Task: estimate the r²SCAN+rVV10 with HSE06 band edges result for P-6m2 NbN(10-10) on Pn-3m Cu2O(110) (remark: this method failed a lab check: a barrier's change between two metals on one substrate).
Answer: ΦBn 1.11 eV and ΦBp 0.839 eV

Task: estimate the r²SCAN+rVV10 with HSE06 band edges result for Pn-3m Cu2O(111) on P63/mmc MoTe2(0001).
Answer: band offset VBM(Cu2O) − VBM(MoTe2) 0.0587 eV and band offset CBM(Cu2O) − CBM(MoTe2) 0.802 eV

Q: What does r²SCAN+rVV10 give for a NiS(10-11) [R3m]/ZnPtF6(11-20) [R-3] junction, coincidence cell 2?
A: The shortest interfacial contact distance is 2.02 angstrom and the dipole-induced potential shift at the interface is -1.47 eV.

Task: estimate the r²SCAN+rVV10 result for a Na(110) [Im-3m]/Co2FeAl(110) [Fm-3m] junction.
Answer: work of separation W_sep 1.47 J/m², shortest interfacial contact distance 2.79 angstrom and work function difference (Na minus Co2FeAl) -1.83 eV

Task: estimate the r²SCAN+rVV10 result for a BaZrO3(110) [Pm-3m]/Cu2O(110) [Pn-3m] junction.
Answer: shortest interfacial contact distance 1.80 angstrom

Q: What does r²SCAN+rVV10 with HSE06 band edges give for a MoS2(0001) [P6_3/mmc]/MgF2(101) [P4_2/mnm] junction?
A: The band offset VBM(MoS2) − VBM(MgF2) is 4.94 eV and the band offset CBM(MoS2) − CBM(MgF2) is -3.24 eV.

Task: estimate the r²SCAN+rVV10 result for a Cu6Sn5(110) [C2/c]/KH(100) [Fm-3m] junction (remark: this method failed a lab check: work of separation).
Answer: work of separation W_sep 0.759 J/m²

Task: estimate the r²SCAN+rVV10 result for a ZrH2(112) [I4/mmm]/GeAsSe(001) [Pnna] junction (remark: this method failed a lab check: work of separation).
Answer: work of separation W_sep 1.11 J/m²

Task: estimate the r²SCAN+rVV10 result for Ag(001) on top of δ-MoN-type MoN(10−11).
Answer: work of separation W_sep 2.03 J/m², work of adhesion (lesser of the work of separation and twice the metal surface energy) 2.03 J/m², θc 55.7 degrees and interlayer distance at the interface 2.09 angstrom

Q: What does r²SCAN+rVV10 with HSE06 band edges give for a BN(110) [F-43m]/GeTe(110) [Fm-3m] junction?
A: The band offset VBM(BN) − VBM(GeTe) is -3.44 eV and the band offset CBM(BN) − CBM(GeTe) is 2.07 eV.

Task: estimate the r²SCAN+rVV10 with HSE06 band edges result for a Sb2S3(100) [Pnma]/AlInAs2(001) [P-4m2] [zincblende (100)] junction.
Answer: band offset VBM(Sb2S3) − VBM(AlInAs2) -1.35 eV and band offset CBM(Sb2S3) − CBM(AlInAs2) -0.959 eV

Q: What does r²SCAN+rVV10 give for Na(110) on TaN-ended TaN(11−21) (ε-TaN structure)?
A: The work of separation W_sep is 1.12 J/m², the work of adhesion (lesser of the work of separation and twice the metal surface energy) is 0.526 J/m², the θc is 0 degrees and the interlayer distance at the interface is 2.15 angstrom.

Q: What does r²SCAN+rVV10 give for the RuAl(110)/1L GaSe contact?
A: The work of separation without relaxation is 0.980 J/m², the equilibrium interlayer distance deq is 2.54 angstrom, the WF of the contact is 4.87 eV and the vacuum level shift on adding the 2D layer is -0.558 eV.

Q: What does r²SCAN+rVV10 give for an Er(0001) [P6_3/mmc]/W(100) [Im-3m] junction, coincidence cell 4?
A: The work of separation W_sep is 4.28 J/m², the shortest interfacial contact distance is 2.89 angstrom and the work function difference (Er minus W) is -1.08 eV.

Task: estimate the r²SCAN+rVV10 with HSE06 band edges result for an OsP2(010) [Pnnm]/Cu2O(111) [Pn-3m] junction.
Answer: band offset VBM(OsP2) − VBM(Cu2O) -0.226 eV and band offset CBM(OsP2) − CBM(Cu2O) -0.801 eV

Task: estimate the r²SCAN+rVV10 with HSE06 band edges result for an AlInN2(010) [Pmc2_1] [wurtzite (10-10)]/LaCrO3(110) [Pnma] junction.
Answer: band offset VBM(AlInN2) − VBM(LaCrO3) 0.650 eV and band offset CBM(AlInN2) − CBM(LaCrO3) -1.24 eV